Calculated properties

Calculations on Cd3HgTe4 in R3m (+2.25% uniaxial strain along [1-100]) with PET-OMat-S (machine-learned potential) yield a lowest optical phonon at the zone centre (negative if imaginary) of 20.18 cm⁻¹.

Calculations on ordered Ga₀.₃₇₅Al₀.₆₂₅N in P3m1 with DFT-r2SCAN yield a volume of 11 Å³ per atom.

Calculations on ScPdIn₂ in P4/mmm with DFT-PBEsol yield a volume of 19 Å³ per atom.

Calculations on ordered Ag₂SnSTe₁.₅Se₀.₅ in P1 with DFT-r2SCAN yield a mean distance from Te to its 4 nearest neighbours of 2.778 Å.

Calculations on Ti₃TeSe₅ in P31m with rev-vdW-DF2 yield a volume of 23 Å³ per atom.

Calculations on LaGaAl in C2/m with DFT-PBEsol (remark: without LO-TO splitting) yield a highest zone-center phonon of 292 cm⁻¹.

Calculations on ordered ZnGeP₁.₅As₀.₅ in C2 with DFT-HSE06 yield a formation energy of -0.3 eV per atom.

With DFT-r2SCAN, we obtain for CdGa₄Bi₄Se in R3m a volume of 31 Å³ per atom.

Calculations on ordered ZnS₀.₆Se₀.₄ in R3̄m with PET-MAD-S 1.6 (machine-learned potential) yield a lowest optical phonon at the zone centre (negative if imaginary) of -66.20 cm⁻¹.

With DFT-HSE06, we obtain for CuSnAs2 in I-42d a formation energy of 0.0 eV per atom.

With PET-OMat-S (machine-learned potential), we obtain for Zr₂Ti₂Pd₃PtSi₄ in Fmm2 a shear modulus (Hill average) of 61.24 GPa, a Young's modulus (Hill average) of 160.2 GPa, a highest zone-centre vibration of the computed cell of 327.7 cm⁻¹, an energy of mixing from ZrTiPt2Si2 and ZrTiPd2Si2 in the P-4m2 structure of 2.032 meV/atom, a Poisson's ratio (Hill average) of 0.308 and a longitudinal speed of sound in a polycrystal of 5.624 km/s.

Calculations on Ti₃Cu in Fm3̄m with HSE12s yield a bulk modulus of 112 GPa.

Calculations on ThNF in R-3m (+2.25% biaxial strain in the (0001) plane) with SevenNet-0 (machine-learned potential) yield a volume of 16 Å³ per atom.

With DFT-r2SCAN, we obtain for Ti4WRu in P4/mmm a resistivity times mean free path, ρλ (along c) of 14.06 10⁻¹⁶ Ω m².

Calculations on BaSrMgB2S6 in Cm (+2% biaxial strain in the (100) plane, other dimensions held) with rev-vdW-DF2 yield a calculated band gap of 1.7 eV.

With DFT-HSE06, we obtain for In4GaP4Bi in Imm2 a volume of 27 Å³ per atom.